Calculated properties

antifluorite Na2Te, -0.8% biaxial strain in the (001) plane by DFT (PBEsol) -> lowest ω_opt(Γ) (< 0 if imaginary) 140.8 cm^-1, mean κ_lat (T = 300 K) 3.837 W/(m·K), phonon thermal conductivity κph in the plane normal to c at 300 K 3.867 W/(m·K), phonon thermal conductivity along the c-axis at 300 K 3.776 W/(m·K), orientation-averaged phonon thermal conductivity at 300 K for isotopically pure material 3.877 W/(m·K)
C (space group Fd-3m), at 8 GPa by DFT (PBEsol) -> mean κ_lat (T = 300 K) 2536 W/(m·K), orientation-averaged phonon thermal conductivity at 300 K for isotopically pure material 3464 W/(m·K) [measured: C (diamond, Fd-3m) at ambient pressure: thermal conductivity 2000 W/(m K) (293 K)]